We ran PBEsol+D3 on C5H8NO3PS (space group #14) and found that its computed lowest direct bandgap is 2.231 eV.

We ran DFT (r2SCAN) on C2H18CdN2O12S2 (space group P-1) (+0.8% biaxial strain in the (001) plane) and found that its computed lowest direct bandgap is 5.520 eV.

When Ag3TlZrS4 (space group P-43m) (+0.5% biaxial strain in the (001) plane) is calculated with hybrid DFT (HSE06), the computed lowest direct bandgap is 3.464 eV, the directional harmonic mean hole mass ⟨1/m_h*⟩⁻¹ is 0.815 mₑ, the strain-induced change in total energy is 0.204 meV per atom and the average in-plane normal stress (+ tensile, − compressive) is 0.289 GPa.

We ran HSE06+D3 on ordered Ga0.875Al0.125Te0.25Se0.75 (space group #156) (pressure: 6 GPa) and found that its computed lowest direct bandgap is 1.755 eV.

When LiSeAsS (space group Cm) is calculated with hybrid DFT (HSE06), the computed lowest direct bandgap is 0.963 eV and the median photon energy hν for optical transitions is 1.707 eV.

We ran DFT-PBEsol on GaB4As3PSb (space group #1) and found that its computed lowest direct bandgap is 1.598 eV.

We ran r²SCANh+SOC on SnS2 (space group P21/c) and found that its computed lowest direct bandgap is 3.061 eV. Experimentally, SnS2 (CdI2 type, P-3m1) has a smallest direct gap of 2.88 eV (single crystal, forbidden direct transitions, optical absorption).

We ran GW (G₀W₀@r²SCAN) on Pb3Si3N8 (space group #174) ((0001) in-plane biaxial strain of +0.8%) and found that its computed lowest direct bandgap is 1.033 eV.

We ran r²SCAN50 on SnBi2ZrO6 (space group R3) (+3% shear strain between [0001] and [1-100]) and found that its computed lowest direct bandgap is 5.472 eV.

When C4H20Cl6Ir2O6 (space group #2) ((001) in-plane biaxial strain of -0.8%) is calculated with rVV10, the computed lowest direct bandgap is 1.933 eV.

When ordered In0.6Ga0.4As0.6Sb0.4 (space group #119) (ε_[100] = -2.4%, uniaxial) is calculated with hybrid DFT (HSE06), the computed lowest direct bandgap is 0.175 eV.

When Pb3SrTa2S9 (space group #164) is calculated with DFT-PBEsol, the computed lowest direct bandgap is 0.538 eV.